Formula	Space group	Method	Result
Sr2(PO4)Cl	Pbcm, orthorhombic	DFT (r2SCAN)	field gradient Vzz (P) 0.78 ×10²¹ V/m²; field gradient's asymmetry (P) 0.44; field gradient Vzz (Cl) -2.75 ×10²¹ V/m²; field gradient's asymmetry (Cl) 0.43; quadrupole coupling size (Cl) 5.44 MHz; highest NQR line (Cl) 2.80 MHz
CsNaPtP2	Cmcm, orthorhombic	hybrid DFT (HSE06)	calculated least direct gap 1.16 eV; calculated band gap with spin-orbit coupling 0.92 eV; calculated least direct gap with spin-orbit coupling 1.11 eV
C26H18N8O6	P-1, triclinic	r²SCAN+rVV10	electron mass (at 17° from [11−1]) 3.7 m_e; electron mass (at 10° from [111]) 14 m_e; electron mass (at 9° from [1−10]) 20 m_e
Mn2FeF6	P42/mnm, tetragonal	r²SCAN+U	electron density of states mass 0.53 m_e; effective density of conduction states at 300 K 9.5e+18 per cm³; distance to the next conduction band of its spin 0.64 eV; hole mass 19 m_e; hole density of states mass 17 m_e; effective density of valence states at 300 K 1.8e+21 per cm³
BaSrPdAl	R3m, rhombohedral	r²SCAN+rVV10	absorption of a small sphere in water (400 to 700 nm) 50 μm²/μm³; absorption of a small sphere in water (700 to 1350 nm) 7.3 μm²/μm³
Co5As2	P63cm, hexagonal	DFT (r2SCAN)	net magnetic moment 0.78 μB/atom
Hf4Co2Ga5	P2/m, monoclinic	DFT (r2SCAN)	volume 16.8 Å³/atom
LaRuAl4Si2	P4/mmm, tetragonal	DFT (r2SCAN)	states at the Fermi level per eV per atom of its element (La 5d) 0.32; states at the Fermi level per eV per atom of its element (La 4f) 0.18; states at the Fermi level per eV per atom of its element (Ru 4d) 0.39; states at the Fermi level per eV per atom of its element (Al 3p) 0.28; states at the Fermi level per eV per atom of its element (Si 3p) 0.18